| crystal | symmetry | case | method | result |
|---|---|---|---|---|
| Ni2SiO4 spinel | - | under 10 GPa pressure | DFT-r2SCAN | net moment 0.57 μB/atom |
| Au7Ag2 intermetallic | #162 | - | DFT-r2SCAN | density 16.84 g/cm³; mean distance to the nearest neighbour 2.901 Å; lattice constant a 5.038 Å; lattice constant c 7.154 Å; mean distance from the Ag site to its 12 nearest neighbours 2.904 Å |